Q: What does PBEsol on HSE06 geometries give for vanadium incorporated on the zirconium sublattice in monoclinic zirconium dioxide (charge +2, spin 1/2, about C1 symmetry, nucleus: Zr with 7 O at 2.01 to 2.32 Å, 2.15 Å from the atom with the most spin) (remark: hardly checked against measurements for such a metal; a lower, rearranged state exists; the isotropic part is numerically unsure by about 3 MHz; the isotropic part lacks core polarization)?
A: The isotropic ⁹¹Zr hyperfine coupling a is 8.82 MHz.

Task: estimate the r2SCAN on HSE06 geometries result for Al on Hf's site next to Si on Hf's site in HfZrO4 [Pc] (polar orthorhombic phase, Hf and Zr in alternate (001) planes, charge 0, spin 1/2, about C1 symmetry, nucleus: Zr with 7 O at 2.02 to 2.37 Å, 2.15 Å from the atom with the most spin) (remark: a lower, rearranged state exists; the isotropic part is numerically unsure by about 3 MHz; the isotropic part lacks core polarization; in a test radical the isotropic part was over 25% off the all-electron value).
Answer: isotropic ⁹¹Zr hyperfine coupling a 6.42 MHz

Task: estimate the DD-PBE0 on HSE06 geometries result for N on O's site next to P on Si's site in ZrSiO4 [I41/amd] (charge +1, spin 1/2, about Cs symmetry, nucleus: Zr with 7 O at 2.09 to 2.30 Å and 1 N at 2.26 Å, 2.26 Å from the atom with the most spin) (remark: the isotropic part is numerically unsure by about 3 MHz; the isotropic part lacks core polarization).
Answer: isotropic ⁹¹Zr hyperfine coupling a 11.8 MHz